First-principles data

r2SCAN with HSE06 band edges predicts that Mg on Sc's site in Sm2CoScO6 (P21/c) (remark: further charges may be stable) has a number of unpaired electrons per defect of charge 0 of 1 and a number of unpaired electrons per defect of charge -1 of 0.00.
r2SCAN+rVV10 with HSE06 band edges gives a vacancy on the hydrogen sublattice in C<sub>15</sub>H<sub>15</sub>NO<sub>8</sub> (P-1) (on the 2i (0.33, 0.85, 0.48) site) (remark: further charges may be stable) a number of unpaired electrons per defect of charge 0 of 1.
r2SCAN with HSE06 band edges gives a vacancy on the aluminum sublattice in ZnAlPSe (R3m) (remark: further charges may be stable) a number of unpaired electrons per defect of charge +3 of 0.00, a number of unpaired electrons per defect of charge +2 of 1, a number of unpaired electrons per defect of charge -1 of 2, a number of unpaired electrons per defect of charge -2 of 1 and a number of unpaired electrons per defect of charge -3 of 0.00.
r2SCAN with HSE06 band edges gives a substitutional nitrogen impurity at the oxygen site in SrCa<sub>5</sub>O<sub>6</sub> (C2/m) (on the 4i (0.26, 0, 0.74) site) (remark: further charges may be stable) a number of unpaired electrons per defect of charge +3 of 0.00, a number of unpaired electrons per defect of charge +1 of 2, a number of unpaired electrons per defect of charge 0 of 1 and a number of unpaired electrons per defect of charge -1 of 0.00.
r2SCAN+rVV10 with HSE06 band edges predicts that a substitutional fluorine impurity at the sulfur site in MoS<sub>2</sub> (P6<sub>3</sub>/mmc) (remark: The perfect crystal gains by a distortion that a defect or a carrier set off in another calculation, so it is probably unstable at 0 K, and these numbers are for the undistorted form) has a number of unpaired electrons per defect of charge +1 of 0.00, a number of unpaired electrons per defect of charge 0 of 1 and a number of unpaired electrons per defect of charge -1 of 0.00.
r2SCAN+rVV10 with HSE06 band edges gives a substitutional fluorine impurity at the oxygen site in C<sub>14</sub>H<sub>14</sub>BrNO<sub>5</sub> (P2<sub>1</sub>) (2a (0.46, 0.91, 0.18)) a number of unpaired electrons per defect of charge +1 of 0.00, a number of unpaired electrons per defect of charge 0 of 1 and a number of unpaired electrons per defect of charge -1 of 0.00.
r2SCAN+rVV10 with HSE06 band edges predicts that Si on Al's site in AgCuAl2Te4 (I-42m) has a number of unpaired electrons per defect of charge +1 of 0.00, a number of unpaired electrons per defect of charge 0 of 1 and a number of unpaired electrons per defect of charge -1 of 0.00.
r2SCAN with HSE06 band edges predicts that N on O's site in fergusonite LuNbO4 (C2/c) (site 8f at 0.25 0.03 0.79) has a number of unpaired electrons per defect of charge +3 of 0.00, a number of unpaired electrons per defect of charge +2 of 1, a number of unpaired electrons per defect of charge +1 of 0.00 and a number of unpaired electrons per defect of charge -1 of 0.00.
r2SCAN+rVV10 with HSE06 band edges gives a substitutional nitrogen impurity at the selenium site in ordered W<sub>0.5</sub>Mo<sub>0.5</sub>Se<sub>2</sub> (P-6m2) (Wyckoff site 2h, x = 1/3, y = 2/3, z = 0.13) a number of unpaired electrons per defect of charge 0 of 1 and a number of unpaired electrons per defect of charge -1 of 0.00.
r2SCAN with HSE06 band edges gives interstitial W in B-Ta2O5 (C2/c) (remark: further charges may be stable) a number of unpaired electrons per defect of charge +6 of 0.00, a number of unpaired electrons per defect of charge +5 of 1, a number of unpaired electrons per defect of charge +4 of 0.00, a number of unpaired electrons per defect of charge +2 of 0.00, a number of unpaired electrons per defect of charge +1 of 1 and a number of unpaired electrons per defect of charge 0 of 0.00.
r2SCAN+rVV10 with HSE06 band edges predicts that a substitutional europium impurity at the magnesium site in MgSnAsP (I2<sub>1</sub>2<sub>1</sub>2<sub>1</sub>) has a number of unpaired electrons per defect of charge +1 of 6 and a number of unpaired electrons per defect of charge 0 of 7.
r2SCAN with HSE06 band edges gives a substitutional chlorine impurity at the oxygen site in TiGe<sub>2</sub>O<sub>6</sub> (C2/c) (on the 8f position with (x, y, z) = (0.13, 0.48, 0.94)) (remark: further charges may be stable) a number of unpaired electrons per defect of charge +1 of 0.00, a number of unpaired electrons per defect of charge 0 of 1 and a number of unpaired electrons per defect of charge -1 of 0.00.
r2SCAN+rVV10 with HSE06 band edges predicts that a zinc-on-selenium antisite in ordered Mg<sub>0.5</sub>Zn<sub>0.5</sub>Se (Pmn2<sub>1</sub>) (2a (0, 0.43, 0.13)) has a number of unpaired electrons per defect of charge +2 of 0.00, a number of unpaired electrons per defect of charge +1 of 1, a number of unpaired electrons per defect of charge 0 of 0.00 and a number of unpaired electrons per defect of charge -1 of 1.
r2SCAN with HSE06 band edges predicts that a vacancy on the silver sublattice in KAgO (I4/mmm) has a number of unpaired electrons per defect of charge +1 of 0.00, a number of unpaired electrons per defect of charge 0 of 1 and a number of unpaired electrons per defect of charge -1 of 0.00.
r2SCAN with HSE06 band edges gives a substitutional titanium impurity at the aluminum site in 2H delafossite AgAlO<sub>2</sub> (remark: further charges may be stable) a number of unpaired electrons per defect of charge +1 of 0.00 and a number of unpaired electrons per defect of charge 0 of 1.
r2SCAN with HSE06 band edges predicts that K on Ti's site in anatase TiO2 (I41/amd) has a number of unpaired electrons per defect of charge +3 of 0.00, a number of unpaired electrons per defect of charge +2 of 1, a number of unpaired electrons per defect of charge +1 of 0.00, a number of unpaired electrons per defect of charge -1 of 0.00 and a number of unpaired electrons per defect of charge -3 of 0.00.
r2SCAN with HSE06 band edges predicts that a potassium interstitial in KTaP<sub>2</sub>O<sub>6</sub>(P<sub>2</sub>O<sub>7</sub>) (P2<sub>1</sub>2<sub>1</sub>2<sub>1</sub>) (remark: further charges may be stable) has a number of unpaired electrons per defect of charge +1 of 0.00 and a number of unpaired electrons per defect of charge 0 of 1.
r2SCAN with HSE06 band edges gives Al on Hf's site in Hf2ON2 (I4/mmm) (remark: further charges may be stable) a number of unpaired electrons per defect of charge 0 of 1 and a number of unpaired electrons per defect of charge -1 of 0.00.
r2SCAN with HSE06 band edges gives interstitial Cu in alpha-P3N5 (C2/c) a number of unpaired electrons per defect of charge +2 of 1, a number of unpaired electrons per defect of charge +1 of 0.00 and a number of unpaired electrons per defect of charge -1 of 0.00.
r2SCAN with HSE06 band edges predicts that a substitutional lithium impurity at the strontium site in Sr(NO<sub>3</sub>)<sub>2</sub> (Pa-3) (remark: further charges may be stable) has a number of unpaired electrons per defect of charge 0 of 1 and a number of unpaired electrons per defect of charge -1 of 0.00.
r2SCAN with HSE06 band edges gives a substitutional silicon impurity at the aluminum site in ordered Ga<sub>0.5</sub>Al<sub>0.5</sub>F<sub>3</sub> (R-3) (remark: further charges may be stable) a number of unpaired electrons per defect of charge +1 of 0.00 and a number of unpaired electrons per defect of charge 0 of 1.
r2SCAN with HSE06 band edges predicts that a palladium interstitial in Nb<sub>2</sub>Pd<sub>3</sub>Se<sub>8</sub> (Pbam) (remark: further charges may be stable) has a number of unpaired electrons per defect of charge +1 of 1 and a number of unpaired electrons per defect of charge 0 of 0.00.
r2SCAN with HSE06 band edges predicts that N on Ge's site in Ge2ON2 (Cmc21) has a number of unpaired electrons per defect of charge +1 of 0.00, a number of unpaired electrons per defect of charge 0 of 1, a number of unpaired electrons per defect of charge -1 of 0.00 and a number of unpaired electrons per defect of charge -2 of 1.
r2SCAN+rVV10 with HSE06 band edges predicts that a vacancy on the barium sublattice in BaMg<sub>2</sub>P<sub>2</sub> (P-3m1) has a number of unpaired electrons per defect of charge -1 of 1 and a number of unpaired electrons per defect of charge -2 of 0.00.
r2SCAN+rVV10 with HSE06 band edges gives a tin-on-hafnium antisite in HfSnS<sub>3</sub> (Pnma) a number of unpaired electrons per defect of charge 0 of 0.00, a number of unpaired electrons per defect of charge -1 of 1 and a number of unpaired electrons per defect of charge -2 of 0.00.
r2SCAN with HSE06 band edges gives Li on Mg's site in Ag2MgSnS4 (I-4) a number of unpaired electrons per defect of charge 0 of 1 and a number of unpaired electrons per defect of charge -1 of 0.00.
r2SCAN with HSE06 band edges gives a substitutional nitrogen impurity at the selenium site in pyrite-type MgSe<sub>2</sub> (Pa-3) (remark: further charges may be stable) a number of unpaired electrons per defect of charge 0 of 1 and a number of unpaired electrons per defect of charge -1 of 0.00.
r2SCAN with HSE06 band edges predicts that a substitutional titanium impurity at the aluminum site in wurtzite AlAs has a number of unpaired electrons per defect of charge +1 of 0.00, a number of unpaired electrons per defect of charge 0 of 1 and a number of unpaired electrons per defect of charge -1 of 2.
r2SCAN+rVV10 with HSE06 band edges gives a vacancy on the sulfur sublattice in 2H-SnS<sub>2</sub> (P-3m1) (remark: further charges may be stable) a number of unpaired electrons per defect of charge +2 of 0.00, a number of unpaired electrons per defect of charge +1 of 1 and a number of unpaired electrons per defect of charge 0 of 0.00.
r2SCAN+rVV10 with HSE06 band edges gives Co on In's site in In2Te2Se (Cc) (site 4a at 0.05 0.26 0.51) a number of unpaired electrons per defect of charge 0 of 4 and a number of unpaired electrons per defect of charge -1 of 3.
r2SCAN with HSE06 band edges gives a vacancy on the magnesium sublattice in Cu<sub>2</sub>MgSiS<sub>4</sub> (Pmn2<sub>1</sub>) (remark: further charges may be stable) a number of unpaired electrons per defect of charge -1 of 1 and a number of unpaired electrons per defect of charge -2 of 0.00.
r2SCAN with HSE06 band edges gives the point defect Sn_{Ag} in AgSnO5P (C2/c, #15) (remark: further charges may be stable) a number of unpaired electrons per defect of charge +1 of 0.00 and a number of unpaired electrons per defect of charge 0 of 1.